Crystal, Case, Functional, Remark, Absolute IR intensity A per cell (E-field perpendicular to the surface) [km/mol]
"Ge(100)-(2×1):H,OH (one of each per dimer, OH at the same end of every dimer in a row)", "band of the bend of OH bonded to Ge (the lower in wavenumber of 2 such; one mode per cell) at the reacting site after the step O-H* + HfCl4 → O-HfCl3* + HCl, 1.3 nm² supercell", DFT-PBEsol, not checked against measurements; the product may have lower forms, 16